monoclinic In₃Pt₄Sc (space group C2/m) by GGA-PBEsol (remark: doubtful: the cells may differ in a second way, such as a distortion that only some of them made, so their differences needn't come from the stated change) => density of states within about 0.4 eV of the Fermi level 0.376 states/eV per atom
orthorhombic BiIn₃Au₁₂ (space group Amm2) by r²SCAN+SOC => density of states within about 0.4 eV of the Fermi level 0.282 states/eV per atom
NbWMo2Te8 (space group Pm), Sb substituting for Te (site 7 of 8), 1 in 32 by rVV10 => density of states within about 0.4 eV of the Fermi level 0.410 states/eV per atom
hexagonal VNbTa₄N₆ (space group P-6) by r²SCAN-L => density of states within about 0.4 eV of the Fermi level 0.172 states/eV per atom